First-principles data

When atomic Mo adsorbed on Mo(110) precovered with 4.5 CN per nm² (cell cross-section 1.12 nm^2) is calculated with RPBE//rev-vdW-DF2 (remark: the same calculation in rev-vdW-DF2 missed its lab check on clean surfaces), the formation energy (against Mo(s)) is 0.47 eV and the change in adsorption energy from the clean surface (positive if weaker) is -0.52 eV.
When CH3C(C)CC(CH3)CO* on Ru(10-11) is calculated with RPBE//rev-vdW-DF2 (remark: the same calculation in rev-vdW-DF2 missed its lab check), the formation energy (against CH4(g), H2O(g) and H2(g)) is 7.78 eV.
When interstitial O in a-InGaZnO4 cooled at a rate of 270 K ps⁻¹ (at a site where it rests at charge 0 as a peroxide ion, with O bonded to Zn at 2.00 Å, In at 2.07 Å, Ga at 2.30 Å, and O bonded to Ga at 1.95 Å, In at 2.31 Å, In at 2.56 Å, Fermi level at the conduction band minimum, against ½O2) is calculated with HISS (remark: a learned potential made the glass; not checked against measurements, and a related check on crystals missed; a single hole may be bound too weakly; one site in one model), the formation energy (charge -1) is -0.02 eV.